transition-state theory on ωB97M-V//r²SCAN+rVV10 run on amorphous SiO2 with 4.1 OH/nm², reaction O-H* + Hf(NMe2)4 → O-Hf(NMe2)3* + HNMe2 (Hf(NMe2)4 = tetrakis(dimethylamido)hafnium) at a full inhibitor layer of trimethoxy(propyl)silane (bound by Si(nPr)(OMe)3 + H* → SiC5H13O2* + CH4O; 2.8 per nm²), in-plane cell area 1.45 nm², pressure of the gas 10 Pa (remark: not checked against measurements; from a constrained structure, not a true saddle; one patch of a glass that a learned potential made; the slab has a lower form; with estimated vibrations) finished: Arrhenius activation energy Ea with the adsorbed state as initial state, T = 250 °C = 1.85 eV, log10 k_fwd (k_fwd in s⁻¹, adsorbed reactant) at 250 °C = -8.0, log10 of the reaction probability at 250 °C = -20.8
r2SCAN run on β-trisilicon tetranitride, Mg_Si–O_N complex, energetically preferred configuration in each charge state (remark: the supercell may bias an open shell's anisotropy; not checked against measurements) finished: linear strain dependence of the formation energy under in-plane biaxial tension on (001), defect charge +1, Fermi level pinned at the valence band edge = -231 meV/%, dE_f/dε for uniaxial stress ∥ [100] (ε > 0 in tension, q = +1, EF = E_VBM, min. over orientations) = -84 meV/%, maximum strain derivative of the defect formation energy over orientations, uniaxial tension along [100], charge state +1, Fermi level at the VBM = -49 meV/%
ωB97M-V/SMD//B3LYP-D4 with no outer waters run on aqueous [MoOF3(HF)(H2O)] complex, spin doublet, distorted octahedral coordination finished: atomic spin population of molybdenum = 0.94
HSE06 on r²SCAN+rVV10 geometries run on V-substituted 2H-WS2 (P63/mmc, 12.5% of the W sublattice, 2.3×10²¹ dopants/cm³), bulk layered material, ordered neutral dopants, lattice constants fixed at pristine r2SCAN+rVV10 values, SOC neglected (remark: not checked against measurements) finished: rigid-band EV − EF of the undoped host at the same hole density = 0.745 eV, Fermi-level DOS of the undoped crystal in the rigid-band approximation (RBA) at the same hole density p = 9.6e+21 per eV per cm³